According to ωB97X-D3(BJ), the reactant complex of the gas-phase ligand exchange Ru(Me-amd)2(CO)2 + SiH2I2 → Ru(Me-amd)I(CO)2 + SiH2IN(C(CH3)(NCH3))(CH3) (singlet; Me-amd: N,N'-dimethylacetamidinate) has a Ru–N distance (bond broken in the reaction) of 2.15 Å, a bond order (Mayer) of the Ru–N bond broken on going from reactants to products of 0.35, a Si–I distance (bond broken in the reaction) of 2.66 Å, a bond order (Mayer) of the Si–I bond broken on going from reactants to products of 0.88, a Ru-I internuclear distance for the bond formed in going from reactants to products of 3.83 Å and a Mayer bond order of the new Ru–I bond made by the reaction of 0.07.

At the ωB97X-D3(BJ) level, the product complex of the gas-phase protolysis Ru(Me-amd)2(CO)2 + HCl → Ru(Me-amd)Cl(CO)2 + HMe-amd (singlet; HMe-amd: N,N'-dimethylacetamidine, Me-amd: N,N'-dimethylacetamidinate) shows a Ru–N distance (bond broken in the reaction) of 2.17 Å, a bond order (Mayer) of the Ru–N bond broken on going from reactants to products of 0.38, a H–Cl distance (bond broken in the reaction) of 2.10 Å, a bond order (Mayer) of the H–Cl bond broken on going from reactants to products of 0.18, a Ru-Cl internuclear distance for the bond formed in going from reactants to products of 2.42 Å and a Mayer bond order of the new Ru–Cl bond made by the reaction of 0.75.